- C3H5N9 [P-1, #2], +3% (001) biaxial strain: evGW0@r2SCAN computed minimum vertical band gap 7.080 eV